Compound & System & Functional & Remark & Result \\
\hline
porous organosilicate glass (SiCOH) with a CH3:Si ratio of 2:3 (Si27C18O45H54 model) & one Xe atom, at one cell's bottleneck, centred 2.45 Å from the nearest atom of the undisturbed glass, closest contact Xe to H 2.88 Å & transition-state theory on r2SCAN+rVV10 & not checked against measurements; the glass is a bond-switching model; the top is approximate, as no saddle converged; uncertain by an order of magnitude or more; a real film may be far more permeable & log₁₀[P/(mol m⁻¹ s⁻¹ Pa⁻¹)] (that cell, dilute gas, 25 °C) -12.7; log₁₀[P/(mol m⁻¹ s⁻¹ Pa⁻¹)] (that cell, dilute gas, 200 °C) -13.0; log₁₀[P/(mol m⁻¹ s⁻¹ Pa⁻¹)] (that cell, dilute gas, 400 °C) -13.2 \\
standard-density a-SiO2 network prepared by the bond-switch technique & one H2 molecule, at one cell's bottleneck, in a ring of 7 Si and 7 O atoms, centred 2.39 Å from the nearest atom of the undisturbed glass, closest contact H to O 2.39 Å & transition-state theory on r2SCAN+rVV10 & this method missed its lab check on average over such films; the glass is a bond-switching model; uncertain by an order of magnitude or more; this model of silica is too open, and so too permeable & log₁₀[P/(mol m⁻¹ s⁻¹ Pa⁻¹)] (that cell, dilute gas, 25 °C) -16.7; log₁₀[P/(mol m⁻¹ s⁻¹ Pa⁻¹)] (that cell, dilute gas, 200 °C) -15.2; log₁₀[P/(mol m⁻¹ s⁻¹ Pa⁻¹)] (that cell, dilute gas, 400 °C) -14.4; log₁₀[P/(mol m⁻¹ s⁻¹ Pa⁻¹)] (that cell, dilute gas, 900 °C) -13.4 \\
OSG (SiCOH) with a Si-CH2-Si to Si-O-Si ratio of 1:3 (Si32C16O48H32 cell) & one Cl2 molecule, at one cell's bottleneck, in a ring of 8 Si, 1 C and 7 O atoms, centred 1.45 Å from the nearest atom of the undisturbed glass, closest contact Cl to H 2.40 Å & transition-state theory on r2SCAN+rVV10 & not checked against measurements; the glass is a bond-switching model; may hold only below about 10^4 Pa; for the intact gas, which may also react with the glass; uncertain by an order of magnitude or more; a real film may be far more permeable & log₁₀[P/(mol m⁻¹ s⁻¹ Pa⁻¹)] (that cell, dilute gas, 25 °C) -29.4 \\
a-HfSiO4 & one N2 molecule & transition-state theory on rev-vdW-DF2 on r2SCAN+rVV10 geometries & not checked against measurements; a learned potential made the glass; uncertain by an order of magnitude or more; a real film may be far more permeable; in some cells what the saddle joins is unconfirmed, or the top is approximate, as no saddle converged & log10 of the permeability coefficient in mol/(m·s·Pa) at infinite dilution and 25 °C, median over 5 simulation cells -48.8; log10 of the permeability coefficient in mol/(m·s·Pa) at infinite dilution and 200 °C, median over 5 simulation cells -36.4; log10 of the permeability coefficient in mol/(m·s·Pa) at infinite dilution and 400 °C, median over 5 simulation cells -29.9; log10 of the permeability coefficient in mol/(m·s·Pa) at infinite dilution and 900 °C, median over 5 simulation cells -23.3 \\
a-SiC:H (42 at.% H, Si40C44H60) & one CH4 molecule & transition-state theory on r2SCAN on r2SCAN+rVV10 geometries & not checked against measurements; the glass is a bond-switching model; uncertain by an order of magnitude or more; a real film may be far more permeable; in some cells a lower path may be missing & log10 of the permeability coefficient in mol/(m·s·Pa) at infinite dilution and 25 °C, median over 5 simulation cells -64.9; log10 of the permeability coefficient in mol/(m·s·Pa) at infinite dilution and 200 °C, median over 5 simulation cells -46.6; log10 of the permeability coefficient in mol/(m·s·Pa) at infinite dilution and 400 °C, median over 5 simulation cells -37.3 \\
BPSG (Si28B6P4O75 model, Si:B:P = 14:3:2) & one Xe atom & transition-state theory on r2SCAN on r2SCAN+rVV10 geometries & not checked against measurements; the glass is a bond-switching model; uncertain by an order of magnitude or more; a real film may be far more permeable; in some cells a lower path may be missing, or counted from a lower form of the glass & log10 of the permeability coefficient in mol/(m·s·Pa) at infinite dilution and 25 °C, median over 5 simulation cells -62.8; log10 of the permeability coefficient in mol/(m·s·Pa) at infinite dilution and 200 °C, median over 5 simulation cells -45.0; log10 of the permeability coefficient in mol/(m·s·Pa) at infinite dilution and 400 °C, median over 5 simulation cells -35.9; log10 of the permeability coefficient in mol/(m·s·Pa) at infinite dilution and 900 °C, median over 5 simulation cells -26.7 \\
phosphosilicate glass with one P to eight Si (modelled as Si32P4O74) & one HF molecule & transition-state theory on rev-vdW-DF2 on r2SCAN+rVV10 geometries & not checked against measurements; the glass is a bond-switching model; may hold only below about 10^-1 Pa; uncertain by an order of magnitude or more; a real film may be far more permeable; in some cells a lower path may be missing & log10 of the permeability coefficient in mol/(m·s·Pa) at infinite dilution and 25 °C, median over 5 simulation cells -15.9 \\
Si30B8O72 glass (a borosilicate with cation ratio B:Si = 4:15) & one Ar atom & transition-state theory on rev-vdW-DF2 on r2SCAN+rVV10 geometries & not checked against measurements; the glass is a bond-switching model; may hold only below about 10^5 Pa; uncertain by an order of magnitude or more; a real film may be far more permeable & log10 of the permeability coefficient in mol/(m·s·Pa) at infinite dilution and 25 °C, median over 5 simulation cells -31.8 \\
amorphous SiBCN with 8% H (modelled as Si28B24N54C8H10) & one NH3 molecule, at one cell's bottleneck, centred 1.47 Å from the nearest atom of the undisturbed glass, closest contact H to N 1.93 Å & transition-state theory on r2SCAN+rVV10 & not checked against measurements; the glass is a bond-switching model; for the intact gas, which may also react with the glass; the gas only turns or shifts at the saddle; counted from a lower form of the glass; a lower path may be missing; uncertain by an order of magnitude or more; a real film may be far more permeable & log₁₀[P/(mol m⁻¹ s⁻¹ Pa⁻¹)] (that cell, dilute gas, 200 °C) -42.5; log₁₀[P/(mol m⁻¹ s⁻¹ Pa⁻¹)] (that cell, dilute gas, 400 °C) -34.5 \\
low-k organosilicate glass (SiCOH) with a 1:3 CH3:Si ratio (Si30C10O55H30 supercell) & one H2 molecule, at one cell's bottleneck, in a ring of 11 Si and 11 O atoms, centred 1.76 Å from the nearest atom of the undisturbed glass, closest contact H to H 2.01 Å & transition-state theory on r2SCAN+rVV10 & not checked against measurements; the glass is a bond-switching model; uncertain by an order of magnitude or more; a real film may be far more permeable & log₁₀[P/(mol m⁻¹ s⁻¹ Pa⁻¹)] (that cell, dilute gas, 25 °C) -19.3; log₁₀[P/(mol m⁻¹ s⁻¹ Pa⁻¹)] (that cell, dilute gas, 200 °C) -16.8; log₁₀[P/(mol m⁻¹ s⁻¹ Pa⁻¹)] (that cell, dilute gas, 400 °C) -15.5 \\
hydrogenated amorphous silicon carbonitride (SiCN:H) with 39% H (modelled as Si36N22C28H54) & one He atom & transition-state theory on r2SCAN on r2SCAN+rVV10 geometries & not checked against measurements; the glass is a bond-switching model; uncertain by an order of magnitude or more; a real film may be far more permeable & log10 of the permeability coefficient in mol/(m·s·Pa) at infinite dilution and 25 °C, median over 5 simulation cells -15.9; log10 of the permeability coefficient in mol/(m·s·Pa) at infinite dilution and 200 °C, median over 5 simulation cells -14.8; log10 of the permeability coefficient in mol/(m·s·Pa) at infinite dilution and 400 °C, median over 5 simulation cells -14.2 \\
amorphous Al3O3N & one He atom, at one cell's bottleneck, in a ring of 5 Al, 1 N and 4 O atoms, centred 0.96 Å from the nearest atom of the undisturbed glass, closest contact He to Al 2.10 Å & transition-state theory on r2SCAN+rVV10 & not checked against measurements; a learned potential made the glass; bonds of the glass change; uncertain by an order of magnitude or more; a real film may be far more permeable & log₁₀[P/(mol m⁻¹ s⁻¹ Pa⁻¹)] (that cell, dilute gas, 25 °C) -38.5; log₁₀[P/(mol m⁻¹ s⁻¹ Pa⁻¹)] (that cell, dilute gas, 200 °C) -29.2; log₁₀[P/(mol m⁻¹ s⁻¹ Pa⁻¹)] (that cell, dilute gas, 400 °C) -24.5 \\